Calculated properties

Compound; Symmetry; System; Method; Remark; ΔEf relative to the most stable O site (Pt-rich limit set by E_f = 0 for a native defect) [eV]; ΔEf relative to the most stable O site (Al-rich limit set by E_f = 0 for a native defect) [eV]; ΔEf relative to the most stable O site (midpoint chemical potentials) [eV]
cubic AlPt; P2_13; off-center O on the Al site; DFT (r2SCAN); not checked against measurements; 0.73; 4.68; 2.70